Within PBEsol+D3(BJ), a (0001) slab of 4H-copper (P6₃/mmc, No. 194) (t_film = 18.7 Å) (remark: doubtful: the k-mesh, or the interpolation on it, may be too coarse) is found to have a specific surface energy of 2.66 J m-2. Measurements on Cu (Fm-3m) find a mean surface energy of 1.7 J/m² (solid-vapor).